one In atom on a free-standing pristine HfS2 monolayer with the octahedral 1T structure (at its adsorption site) was studied in r²SCAN+rVV10 (remark: the spin state depends on the k-mesh), where its m_Hirshfeld(In) equals 0.00 μB and its total spin moment M_tot equals 1 μB.
single In atom on freestanding monolayer 1H-MoS2 with an O_S substitutional defect in the upper face (where the adatom comes to rest after approaching the upper face) was studied in r²SCAN+rVV10 (remark: the spin state depends on the k-mesh), where its m_Hirshfeld(In) equals 0.00 μB and its total spin moment M_tot equals 1 μB.
single In atom on freestanding monolayer 1H-WSe2 with an O_Se substitutional defect in the upper face (initial adsorption site, atom arriving from below) was studied in r²SCAN+rVV10 (remark: the spin state depends on the k-mesh), where its m_Hirshfeld(In) equals 0.02 μB and its total spin moment M_tot equals 1 μB.
Within r²SCAN+rVV10, one In atom on free-standing graphene with a Stone-Wales defect (at its deepest site) (remark: the atom heals the defect; the spin state depends on the k-mesh) is found to have a m_Hirshfeld(In) of 0.00 μB and a total spin moment M_tot of 0 μB.